Calculations on Sc5P4S (#87) with r2SCAN yield a shear modulus of 74 GPa and a Young's modulus of 179 GPa.

Calculations on Co4La3Si4 (#217) with r2SCAN yield a shear modulus of 65 GPa and a Young's modulus of 161 GPa.

Calculations on YCo12B6 (R-3m) with r2SCAN yield a shear modulus of 118 GPa and a Young's modulus of 298 GPa.

Calculations on Sc3BiSe2 (#15) with r2SCAN yield a shear modulus of 43 GPa and a Young's modulus of 108 GPa.